compound	symmetry	case	theory	d_min(Ca–As), q = 0 [angstrom]	off-center displacement of Ca (charge state 0) [angstrom]	d_min(Ca–As), q = -1 [angstrom]	off-center displacement of Ca (charge state -1) [angstrom]
ordered Ga0.875Al0.125As	F-43m	Ca at the Ga position (Ca_Ga), ordered-alloy host, Wyckoff position 24g, coordinated by 4 As atoms (mean bond length 2.46 Å)	HSE06	2.73	0.53	2.70	0.08